ordered Sn0.4Ge0.6S0.4Se0.6 [R3m, #160], uniaxially strained by -0.75% along [0001] by r2SCAN → elastic strain energy 0.066 meV per atom, uniaxial stress (tension positive) -0.098 GPa
Mg2La4TlGaN2 [I4/mmm] by HSE06 (remark: doubtful: the cell and its end members may not have kept one structure) → E_mix (ref. MgLa2TlN and MgLa2GaN, both P4/mmm) 3.888 meV per atom
TiRu5Al4 [P4/mmm] by PBEsol → electron-phonon resistivity at 300 K 12.0 micro-ohm cm
SrZn2N2 [P-3m1, #164] by PBEsol (remark: without LO-TO splitting) → maximum zone-center phonon frequency (no LO-TO splitting) 459 cm⁻¹
SrPtO3 [P63mc, #186] by TPSS → formation energy -1.51 eV/atom
TlTeH [P-1, #2], biaxial ε_∥ = +1.6%, (100) plane by r2SCAN+rVV10 → theoretical band gap 0.51 eV
YCd2SbO6 [R3, #146] by PBEsol → electron effective mass m* 0.28 m0
Ti2RuSi2 [Immm, #71], biaxial ε_∥ = -0.8%, (001) plane by HSE06 → theoretical band gap 0.00 eV